Simulation summary

With DFT (r2SCAN), we obtain for La2Cu3Zn (Fmmm) a ΔH<sub>f</sub> of -0.23 eV atom⁻¹.

With DFT (r2SCAN), we obtain for trigonal KTlGeF<sub>6</sub> (P312) an occupation n_4s per Ge atom of 0.5, a germanium 4s band centre (filled states only, valence band top at zero) of -7.09 eV, an occupation n_4p per Ge atom of 0.7, a germanium 4p band centre (filled states only, valence band top at zero) of -4.35 eV, an occupation n_2p per F atom of 5.6 and a fluorine 2p band centre (filled states only, valence band top at zero) of -2.31 eV.

Calculations on orthorhombic Y<sub>6</sub>Ir<sub>5</sub>Au (Cmmm) with DFT (r2SCAN) yield an occupation n_4d per Y atom of 2.1, a band center ε_4d − E<sub>F</sub> of occupied Y states of -2.89 eV, an occupation n_5d per Ir atom of 8.1, a band center ε_5d − E<sub>F</sub> of occupied Ir states of -2.56 eV, an occupation n_5d per Au atom of 9.6 and a band center ε_5d − E<sub>F</sub> of occupied Au states of -5.38 eV.

Calculations on TiTaSn4 (I4/mcm) with DFT (r2SCAN) yield a ΔH<sub>f</sub> of -0.07 eV atom⁻¹.

Calculations on monoclinic NaEuP<sub>2</sub>O<sub>7</sub> (P2<sub>1</sub>/c) with DFT (r2SCAN) yield a K<sub>0</sub> of 79 GPa.

Calculations on Mg6Se5S (C2/m) with hybrid DFT (HSE06) yield a calculated minimum vertical gap between the valence and conduction bands of 2.88 eV, a calculated fundamental gap including spin–orbit effects of 2.64 eV and a calculated direct band gap with SOC of 2.87 eV.

With r2SCAN+rVV10, we obtain for monoclinic C<sub>16</sub>H<sub>8</sub>F<sub>6</sub>O<sub>2</sub> (P2<sub>1</sub>/c) an electron effective mass of 3.10 m0.

Calculations on cubic Y<sub>4</sub>RuCd (F-43m) with DFT (r2SCAN) yield a plasma frequency of 0.98 eV, an rms Fermi velocity ⟨v_F²⟩^(1/2) of 1.12 ×10⁵ m/s and a ρ<sub>0λ</sub> product of 63.3 ×10⁻¹⁶ Ω m².